Calculated properties

L12 MnNi3 (space group Pm-3m, No. 221) | PW91 | total magnetic moment per atom 1.19 Bohr magnetons per atom; vs lab value: saturation moment per atom 1.02 μB (Cu3Au type (L1_2))
Fe2CoNi2 (space group Imm2) | PBEsol | total magnetic moment per atom 1.65 Bohr magnetons per atom
NiFe2Ru (space group P4/mmm, No. 123) | PBEsol | total magnetic moment per atom 1.77 Bohr magnetons per atom
AlMnCrSb (space group P2_1, No. 4) | r²SCAN+rVV10 | total magnetic moment per atom 1.26 Bohr magnetons per atom
MnLiPO4(100) surface (space group I-4, No. 82), 7.2 Å film | LDA | total magnetic moment per atom 0.71 Bohr magnetons per atom
rhombohedral CrBr3 | rev-vdW-DF2 | total magnetic moment per atom 0.75 Bohr magnetons per atom; vs lab value: saturation moment per atom 0.75 μB (extrapolated to 0 K)
full-Heusler Ni2MnGe(110) surface, 8.1 Å film | LDA | total magnetic moment per atom 1.06 Bohr magnetons per atom
Cu2NiCo2 (space group Immm, No. 71) | LDA | total magnetic moment per atom 0.66 Bohr magnetons per atom
FeLiAs(100) surface (space group P4/nmm, No. 129), 3.8 Å film | PBEsol | total magnetic moment per atom 0.73 Bohr magnetons per atom
PdCoFe2(110) surface (space group P4/mmm, No. 123), 3.9 Å film | LDA | total magnetic moment per atom 2.01 Bohr magnetons per atom
alpha-Sr2VO4 (space group I4/mmm), (001) surface, 12.8 Å film | revPBE | total magnetic moment per atom 0.13 Bohr magnetons per atom
PdFe(11-20) surface (space group R-3m, No. 166), 5.3 Å film | PBEsol | total magnetic moment per atom 1.66 Bohr magnetons per atom
MnIrSi (space group Pnma), (010) surface, 3.9 Å film | PBE | total magnetic moment per atom 1.40 Bohr magnetons per atom
TiIrO3 (space group R3c) | LAK | total magnetic moment per atom 0.20 Bohr magnetons per atom
Fe2SeTe (space group P-6m2, No. 187) | WC | total magnetic moment per atom 1.26 Bohr magnetons per atom
V2CdMnO7 (space group C2, No. 5) | AM05 (remark: not the ground state) | total magnetic moment per atom 0.45 Bohr magnetons per atom
FeOCl (space group Pmmn) | rev-vdW-DF2 (remark: not the ground state) | total magnetic moment per atom 1.30 Bohr magnetons per atom
brezinaite (Cr3S4) (space group C2/m, No. 12) | PBE | total magnetic moment per atom 1.36 Bohr magnetons per atom
CoFeB (space group Fmmm, No. 69) | PBE | total magnetic moment per atom 0.98 Bohr magnetons per atom
AlMnY, slab model of the (100) surface, about 10 Å thick (on the ordered crystal's own axes), with Ga for the outermost Al | PBEsol | total magnetic moment per atom 0.84 Bohr magnetons per atom
GdAgS2 (space group R3m), (11-20) surface, 4.4 Å film | PBE | total magnetic moment per atom 1.75 Bohr magnetons per atom
rock salt CeTe(001) surface, 6.2 Å film | RPBE | total magnetic moment per atom 0.58 Bohr magnetons per atom
CdMnTe2 (space group P-3m1), (11-20) surface, 6.1 Å film | LDA | total magnetic moment per atom 1.07 Bohr magnetons per atom
ScMnNi2P2 (space group Pmc21), (010) surface, 20.6 Å film | r2SCAN | total magnetic moment per atom 0.65 Bohr magnetons per atom